First-principles data

KPtP (P2₁3) by HSE06 → calculated energy gap 0.00 eV